Simulation summary

When the reaction Nb-O + CH3OH → Nb-OCH3 + H-O of one molecule with one Nb-O bond in Nb₂O₅ in the amorphous state (FS of the reaction at a single 3.39 Å bond chosen for low ETS, 5 O around the attacked Nb and 2 Nb around the leaving O, its other bonds at 113° and 134° to this one) is calculated with r²SCAN+rVV10 (remark: a learned potential made the glass; other bonds change too; the attacked bond doesn't fully break), the Bader charge on Nb at the site of attack is 2.78 e, the AIM charge on the departing oxygen atom is -1.25 e, the net Bader charge on the reacting molecule's O is -1.22 e and the net Bader charge on the transferring H is 0.65 e.